First-principles data

1. Zr₂Ge [I4/mcm, tetragonal], compare: mixture: PBEsol against the same mixture relaxed again energy in PBEsol above the mixture of its competing phases -22 meV per atom
2. HfZr2C3 [P-3m1], compare: mixture: PBEsol against the same mixture relaxed again energy in PBEsol above the mixture of its competing phases 2 meV per atom